Computed values

crystal; space group; system; functional; result
ordered In0.8Ga0.2Sb; Imm2; -; DFT (PBEsol); E_f -0.08 eV/atom
ZrHf2Se2Te4; P3m1; [11-20] axis strained uniaxially by -0.8%; rVV10; wavenumber of the lowest-lying optical phonon at the Brillouin zone centre (negative if imaginary) 17.31 cm-1